formula, system, theory, remark, result
bare GaN(10-10), "ordered monolayer of the carboxylic acid C7H5F9O2 (R-COOH → RCOO* + H*, R = 1H,1H,2H,2H-perfluorohexyl, H* on a surface anion)", optB88-vdW on rev-vdW-DF2 geometries, "not checked against measurements; a small difference, which magnifies errors", "ΔE per added molecule (2.03 → 2.43 molecules/nm², ΔE < 0 favorable) -3.6 eV; ΔE per added molecule (2.43 → 3.04 molecules/nm², ΔE < 0 favorable) -4.7 eV"
free-standing 2H-MoS2 monolayer with an adsorbed Zn atom, -, rev-vdW-DF2, such values missed their lab check, (+/0) charge transition level above the VBM -0.11 eV; (+/0) charge transition level below the CBM 1.84 eV; absolute (+1/0) transition level (vacuum level = 0) -6.27 eV
"amorphous mixed oxide of indium, gallium and zinc in the atomic proportions 1:2:1", "Zn atom (bonded to 4 O; 3.97 Å from the defect) at an O vacancy (charge 0; the missing O was bonded to 2 Ga and 1 Zn; nearest metals Zn at 1.6 Å, Ga at 1.7 Å, Ga at 2.3 Å, Ga at 2.8 Å and Zn at 3.7 Å)", HSE06 on r2SCAN geometries, such values missed their lab check; a learned potential made the glass, nuclear quadrupole coupling constant C_Q of ⁶⁷Zn 19.7 MHz
"hydroxylated hexagonal La2O3(0001), with 10.0 OH per nm²", "surface O atom (bonded to 2 La, and to Ta of the adsorbate; 0.1 Å above the adsorbate-free surface's top heavy atom) beside the adsorbed product of the step O-H* + Ta(NMe2)5 → O-Ta(NMe2)4* + HNMe2, coverage 0.83 per nm²", r2SCAN+rVV10, "one of several forms of this termination; the surface is metastable, as it has a lower form; the product may have lower forms", distance from O to its nearest bonded La neighbour 2.54 Å; O-La bond length (max) 2.58 Å; O–Ta bond length to the adsorbate 1.89 Å
the aqueous cleavage of the Si-O bond of SiF3-OSiH3 (a cluster model of SiO2) by H3PO4, "4 further explicit waters, etchant at 1 mol/L, associative path", PBE0-D3(BJ)/SMD//B3LYP-D4, this method missed its lab check; the change with temperature is unreliable, per-bond log10 TST rate (rate in s⁻¹) for 1 M etchant at T = 80 °C 4.1; per-bond log10 TST rate (rate in s⁻¹) for 1 M etchant at T = 160 °C 3.7
Co4 adsorbed on clean wurtzite ZnO(10-10), most favorable lying-down configuration, r2SCAN+rVV10, the flat form isn't level, "shortest intracluster Co–Co distance 2.23 Å; closest contact with a surface O atom 1.90 Å; cluster net charge from Bader analysis 1.06 e; μ_spin(cluster), Hirshfeld 9.4 μ_B; adhesion energy relative to the free cluster frozen in its supported geometry (positive = bound) 6.36 eV"
"hydrolytic cleavage of Si-O in Si(OH)2F-OH facilitated by H3PO4, in water", "1 M etchant, 3 more waters treated explicitly, associative channel", ωB97M-V/SMD//B3LYP-D4, this method missed its lab check, gas-phase electronic contribution to ΔG‡ at 25 °C -65.9 kJ/mol; continuum solvation term of the activation Gibbs energy ΔG‡ at 25 °C 46.8 kJ/mol; contribution of the zero-point energy change to the free energy of activation at 25 °C 14.6 kJ/mol; ΔH_therm contribution to ΔG‡(25 °C) -6.8 kJ/mol; -TΔS term in the Gibbs free energy barrier at 25 °C 67.3 kJ/mol
lanthanum-doped tetragonal Hf0.5Zr0.5O2 (space group P42/nmc) with La on 12.5% of its cation sites and compensating vacancies on 3.12% of its O sites, "on a (111) polar-phase template at 0% epitaxial strain, in its own energetically favored orientation, one Hf14Zr14La4O62 quasirandom configuration", DFT (r2SCAN), "the same calculation in r2SCAN+rVV10 missed its lab check; the tetragonal cell is distorted, and is tetragonal only on average", energy relative to the polar o-phase (Pca2_1) film -25.7 meV per formula unit
AlH(acac) adsorbed on Al/Cu-terminated θ-CuAl2(101), acac: acetylacetonate, r2SCAN+rVV10//rev-vdW-DF2, the same calculation in rev-vdW-DF2 missed its lab check, formation energy w.r.t. Al(s) + CH4(g) + H2O(g) + H2(g) 3.11 eV
amorphous In-Zn-O with In:Zn = 1:5, "O atom (bonded to 1 In and 3 Zn; 3.13 Å from the defect) at an O vacancy (charge 0; the missing O was bonded to 2 In and 2 Zn; nearest metals In at 1.7 Å, Zn at 1.9 Å, Zn at 2.1 Å, In at 2.9 Å and Zn at 3.2 Å)", LAK on r2SCAN geometries, such values missed their lab check; a learned potential made the glass; it may ionize in a larger cell, ¹⁷O C_Q 1.85 MHz
O vacancy near the a-Al2O3/ZnO(11-20) interface, "5.6 Å from the interface 2 plane, in ZnO, coordinated to 4 Zn", TASK, one site in one model; shallow levels aren't counted, thermodynamically stable charge state for E_F at the ZnO valence band maximum 2 e; stable charge state for the Fermi level at the ZnO conduction band minimum 0.00 e
C-for-Si substitution in the near-interface region of the SiO2/4H-SiC(11-20) stack, "6.8 Å into the 4H-SiC from interface 1, at a site bonded to 4 C, Fermi level at the VBM of 4H-SiC, against graphite and Si", HISS, one site in one model; not checked against measurements, formation energy of the 0 charge state 4.14 eV